First-principles data

With DFT-r2SCAN, we obtain for a Ga atom (bonded to 4 O; 2.53 Å from the defect) at interstitial H (charge -1; as a hydroxyl; nearest metals Ga at 2.4 Å, Ga at 2.5 Å, Zn at 2.8 Å, Ga at 2.8 Å and Zn at 3.3 Å) in amorphous Ga-Zn oxide (Ga:Zn = 1:2) (remark: such values missed their lab check; a learned potential made the glass; it may ionize in a larger cell; metals trap two of the electrons, and in HSE06 such forms are almost never as stable as charge +1; includes a lasting rearrangement of the glass) a ⁷¹Ga NMR quadrupolar coupling parameter C_Q of -19.0 MHz and a η (EFG) of 0.45.
With DFT-r2SCAN, we obtain for a Ga atom (bonded to 4 O; 3.22 Å from the defect) at an O vacancy holding one H (charge -1; as H on metal; the missing O was bonded to 1 In and 2 Ga; nearest metals Ga at 1.9 Å, Ga at 1.9 Å, Zn at 3.0 Å, Ga at 3.1 Å and Ga at 3.2 Å) in amorphous In-Ga-Zn oxide (In:Ga:Zn = 1:2:1) (remark: such values missed their lab check; a learned potential made the glass; it may ionize in a larger cell; metals trap two of the electrons, and in HSE06 such forms are almost never as stable as charge +1; includes a lasting rearrangement of the glass) a ⁷¹Ga NMR quadrupolar coupling parameter C_Q of 16.2 MHz and a η (EFG) of 0.87.